DFT results

## marcasite-type RuSb2 in Pnnm
DFT-LDA results
B_0: 137 GPa

## HfVN2 in P-6m2, No. 187
PET-OMat-S (machine-learned potential) results
B_0: 271 GPa